## the reaction Mo(acac)3* + O* → Mo(CH3C(O)CC(CH3)O)(acac)2* + OH* on Mo(110) precovered with 6.8 O per nm², 1.75 nm² cell, acac: acetylacetonate
rev-vdW-DF2 results
remark: close to its periodic image, so may depend on the cell's size
d$_{TS}$(C-H), breaking bond: 1.60 angstrom
H-O bond length in the transition state (forming bond): 1.12 angstrom
imaginary frequency of the transition state (magnitude, rigid slab): 801 cm⁻¹
net adsorbate charge at the transition state from Bader analysis: -2.91 e
ZPVE correction to the forward barrier height: -0.19 eV

## splitting of surface-bound CH$_3$CH(CH$_3$)OH into surface-bound CH$_3$C(CH$_3$)OH and one hydrogen adatom on rhodium (111) precovered with methylcyclopentadienyl at an areal density of 1.9 nm⁻², slab cell with a surface area of 1.57 nm²
rev-vdW-DF2 results
d$_{TS}$(C-H), breaking bond: 1.57 angstrom
imaginary frequency of the transition state (magnitude, rigid slab): 884 cm⁻¹
net adsorbate charge at the transition state from Bader analysis: -0.04 e
ZPVE correction to the forward barrier height: -0.19 eV

## CH$_3$CH(CH$_3$)OH(ads) → CH$_3$CH(CH$_2$)OH(ads) + H(ads) on Ir(111) at a CH$_2$CHCH$_2$ precoverage of 2.9 nm⁻², slab cell with a surface area of 1.03 nm²
rev-vdW-DF2 results
remark: the layer rearranges into a higher form than its reference, and a lower one may exist
d$_{TS}$(C-H), breaking bond: 1.45 angstrom
imaginary frequency of the transition state (magnitude, rigid slab): 855 cm⁻¹
net adsorbate charge at the transition state from Bader analysis: 0.07 e
ZPVE correction to the forward barrier height: -0.13 eV

## CH$_3$C(CH$_2$)NC(CH$_2$)NC(CH$_3$)CH$_3$* → CH$_3$C(CH$_2$)NC(CH$_2$)NC(CH$_2$)CH$_3$* + H* on Al/Cu-terminated η2-CuAl(001) (axes b < c < a)
rev-vdW-DF2 results
d$_{TS}$(C-H), breaking bond: 1.57 angstrom
imaginary frequency of the transition state (magnitude, rigid slab): 956 cm⁻¹
net adsorbate charge at the transition state from Bader analysis: -1.99 e
ZPVE correction to the forward barrier height: -0.18 eV

## the reaction Zr(MeCp)* → Zr(cyclo[C(CH2)CHCHCHCH])* + H* on Al-terminated D023-ZrAl3(110)
rev-vdW-DF2 results
remark: the barrier may be too low, as DFT didn't follow the whole path
d$_{TS}$(C-H), breaking bond: 1.66 angstrom
imaginary frequency of the transition state (magnitude, rigid slab): 979 cm⁻¹
net adsorbate charge at the transition state from Bader analysis: 0.25 e
ZPVE correction to the forward barrier height: -0.15 eV

## CH$_3$CH$_2$OH* → CH$_3$CHOH* + H* on Ru(0001) precovered with 1.3 hfac nm⁻², 1.59 nm² cell, hfac: hexafluoroacetylacetonate
rev-vdW-DF2 results
d$_{TS}$(C-H), breaking bond: 1.59 angstrom
imaginary frequency of the transition state (magnitude, rigid slab): 876 cm⁻¹
net adsorbate charge at the transition state from Bader analysis: -0.02 e
ZPVE correction to the forward barrier height: -0.18 eV

## the reaction W(C6H6)2* → W(cyclo[CCHCHCHCHCH])(C6H6)* + H* on W(110)
rev-vdW-DF2 results
d$_{TS}$(C-H), breaking bond: 1.58 angstrom
imaginary frequency of the transition state (magnitude, rigid slab): 1000 cm⁻¹
net adsorbate charge at the transition state from Bader analysis: -0.98 e
ZPVE correction to the forward barrier height: -0.15 eV

## decomposition of surface-bound CH$_3$C(CH)(CH$_2$)NH$_2$ to surface-bound CH$_3$C(C)(CH$_2$)NH$_2$ and hydrogen adatom on Pt(111)
rev-vdW-DF2 results
d$_{TS}$(C-H), breaking bond: 1.50 angstrom
imaginary frequency of the transition state (magnitude, rigid slab): 779 cm⁻¹
net adsorbate charge at the transition state from Bader analysis: 0.05 e
ZPVE correction to the forward barrier height: -0.16 eV

## reaction C6H6* → cyclo[CCHCHCHCHCH]* + H* on Si-terminated Mo5Si3(110)
rev-vdW-DF2 results
d$_{TS}$(C-H), breaking bond: 1.64 angstrom
imaginary frequency of the transition state (magnitude, rigid slab): 908 cm⁻¹
net adsorbate charge at the transition state from Bader analysis: -0.48 e
ZPVE correction to the forward barrier height: -0.11 eV

## surface reaction CH$_3$CH$_2$CH$_2$C(a) → CH$_3$CH$_2$CHC(a) + H(a) on the Si termination of HfSi(210) (unit cell axes b < c < a)
rev-vdW-DF2 results
d$_{TS}$(C-H), breaking bond: 1.67 angstrom
imaginary frequency of the transition state (magnitude, rigid slab): 941 cm⁻¹
net adsorbate charge at the transition state from Bader analysis: -1.66 e
ZPVE correction to the forward barrier height: -0.15 eV

## decomposition of surface-bound CH$_2$CHCHO to surface-bound CH$_2$CHCO and hydrogen adatom on Ni(111)
rev-vdW-DF2 results
d$_{TS}$(C-H), breaking bond: 1.66 angstrom
imaginary frequency of the transition state (magnitude, rigid slab): 751 cm⁻¹
net adsorbate charge at the transition state from Bader analysis: -0.71 e
ZPVE correction to the forward barrier height: -0.20 eV

## reaction Ru(dmbd)(CO)3* → Ru(CH3C(CH2)C(CH2)CH2)(CO)3* + H* on Al-terminated RuAl(100) precovered with 6.2 CH3 per nm², 1.61 nm² cell, dmbd: 2,3-dimethylbutadiene
rev-vdW-DF2 results
remark: the barrier may be too high, as the path starts above the reactants' lowest state
d$_{TS}$(C-H), breaking bond: 1.55 angstrom
imaginary frequency of the transition state (magnitude, rigid slab): 1294 cm⁻¹
net adsorbate charge at the transition state from Bader analysis: -2.17 e
ZPVE correction to the forward barrier height: -0.17 eV

## the reaction Ti(N(CH3)2)3(Cp)* → Ti(cyclo[CCHCHCHCH])(N(CH3)2)3* + H* on Si-terminated C54-TiSi2(111) precovered with 13.2 H per nm², 1.82 nm² cell
rev-vdW-DF2 results
remark: the layer has a lower arrangement that the search missed; the surface itself rearranges; counts from the reactant's rearranged layer; the top may be too high, as its layer is in a higher form than the reactant's; the search may have missed a lower arrangement of the layer; may include a further rebuilding of the surface
d$_{TS}$(C-H), breaking bond: 1.53 angstrom
imaginary frequency of the transition state (magnitude, rigid slab): 993 cm⁻¹
net adsorbate charge at the transition state from Bader analysis: -1.62 e
ZPVE correction to the forward barrier height: -0.11 eV

## *CH$_3$CH(CH$_3$)NCHCNC(CH$_3$)CH$_3$ → *CH$_3$CH(CH$_2$)NCHCNC(CH$_3$)CH$_3$ + *H on the Co/Si-terminated CoSi$_2$(110) facet
rev-vdW-DF2 results
d$_{TS}$(C-H), breaking bond: 1.53 angstrom
imaginary frequency of the transition state (magnitude, rigid slab): 869 cm⁻¹
net adsorbate charge at the transition state from Bader analysis: -1.90 e
ZPVE correction to the forward barrier height: -0.13 eV

## the reaction CH2CHCH2* → CH2CCH2* + H* on Si-terminated NiSi2(111) precovered with 2.6 Si per nm², 1.15 nm² cell
rev-vdW-DF2 results
remark: the surface itself rearranges
d$_{TS}$(C-H), breaking bond: 1.42 angstrom
imaginary frequency of the transition state (magnitude, rigid slab): 1036 cm⁻¹
net adsorbate charge at the transition state from Bader analysis: -1.15 e
ZPVE correction to the forward barrier height: -0.22 eV

## reaction Cu(hfac)2* → Cu(CF3C(O)CC(CF3)O)(hfac)* + H* on Al-terminated θ-CuAl2(001) precovered with 1.6 CH3CH(CH2)CH3 per nm², 1.83 nm² cell, hfac: hexafluoroacetylacetonate
rev-vdW-DF2 results
remark: the layer has a lower arrangement that the search missed; the surface itself rearranges; the layer rearranges into a lower form than its reference
d$_{TS}$(C-H), breaking bond: 1.81 angstrom
imaginary frequency of the transition state (magnitude, rigid slab): 1309 cm⁻¹
net adsorbate charge at the transition state from Bader analysis: -6.15 e
ZPVE correction to the forward barrier height: -0.23 eV